We ran SevenNet-0 (machine-learned potential) on CuLuY$_{2}$ [P4/mmm] and found that its isotropic shear modulus μ (Hill approximation) is 12.87 GPa, its Hill Young's modulus E$_{H}$ is 35.81 GPa, its elastic modulus C$_{11}$ is 78.72 GPa, its elastic modulus C$_{12}$ is 49.46 GPa, its elastic modulus C$_{13}$ is 43.87 GPa and its elastic modulus C$_{33}$ is 68.15 GPa.
When GaZn$_{2}$Zr [I4/mmm] is calculated with r²SCAN, the volume per atom is 16.9 Å^3/atom.
When Ba$_{2}$S$_{2}$Te$_{2}$Ti [I4/mmm] (same cell size and shape as Ba$_{2}$ZrS$_{2}$Te$_{2}$) is calculated with LDA, the mean density of states in a window of roughly ±0.2 eV centred on E$_{F}$ is 0.291 states/eV per atom.
When Cu$_{2}$MnSe$_{4}$Si [I$\bar{4}$2m] is calculated with LC-ωPBE, the net magnetization is 0.62 μB per atom.
When zinc-blende CdS [F-43m] (+1% uniaxial strain along [001]) is calculated with HISS, the calculated E$_{g}$ is 2.55 eV. Experiment gives unstrained CdS (sphalerite, F-43m) a band gap of 2.42 eV (298 K).
We ran CAM-B3LYP on AlIrTiZn [F$\bar{4}$3m] and found that its calculated E$_{g}$ is 2.83 eV.
When MgPb$_{2}$S$_{4}$Sn [P2/m] is calculated with PET-OMAD-S (machine-learned potential), the bulk elastic modulus is 59 GPa.
When Hg$_{3}$MgSe$_{4}$ [Pm$\bar{3}$m] is calculated with r²SCAN, the volume per atom is 23.0 Å^3/atom.
When Al$_{3}$Pt [P6$_{3}$/mmc] is calculated with LDA, the enthalpy of formation is -0.51 eV/atom.
When GeLa$_{2}$Y [P4/mmm] is calculated with PET-OMAD-S (machine-learned potential), the isotropic shear modulus μ (Hill approximation) is 29.97 GPa, the Hill Young's modulus E$_{H}$ is 74.54 GPa, the elastic modulus C$_{11}$ is 87.14 GPa, the elastic modulus C$_{12}$ is 15.54 GPa, the elastic modulus C$_{13}$ is 37.17 GPa and the elastic modulus C$_{33}$ is 85.29 GPa.
When As$_{3}$Ga$_{7}$N$_{3}$Sb [R3] is calculated with LDA (remark: doubtful: it includes the strain energy of another functional's geometry), the mixing enthalpy with respect to R3 Ga$_{7}$N$_{3}$As$_{4}$ and R3 Ga$_{7}$N$_{3}$Sb$_{4}$ is 14.31 meV atom⁻¹.
When Al$_{3}$NiW$_{2}$ [R$\bar{3}$m] is calculated with RPA@r²SCAN, the enthalpy of formation is -0.23 eV/atom.